Computed values

the aqueous equilibrium [TaF2(OH)3(H2O)] + HF ⇌ [TaF3(OH)2(H2O)] + H2O by DLPNO-CCSD(T)/CBS//B3LYP-D4 plus ωB97M-V/SMD solvation with no outer waters (remark: not checked against measurements, and ωB97M-V/SMD's mean absolute error on binding constants is 8.1 log units) => log K_eq at 25 °C 5.7